DFT results

HSE06@PBE run on MgSnO2 in Pm finished: computed band gap = 2.54 eV
WC run on SnSSe, two-dimensional structure finished: computed band gap = 0.91 eV
DFT-PBE run on hexagonal NbTaCN in #174 finished: computed band gap = 0.00 eV
HSE06@PBE run on trigonal magnesium zinc sulfide (MgZn₇S₈) in #156, under biaxial strain of +3% in the (0001) plane finished: computed band gap = 3.02 eV